Computed values

A Zn atom (bonded to 4 O; 2.50 Å from the defect) at interstitial H (charge +1; as a hydroxyl; nearest metals Zn at 2.4 Å, Zn at 2.5 Å, Zn at 2.6 Å, In at 2.7 Å and Zn at 2.9 Å) in InGaZnO₄ in the amorphous phase was studied in HSE06 on r2SCAN geometries (remark: such values missed their lab check; a learned potential made the glass; includes a lasting rearrangement of the glass), where its ⁶⁷Zn C_Q equals -19.4 MHz.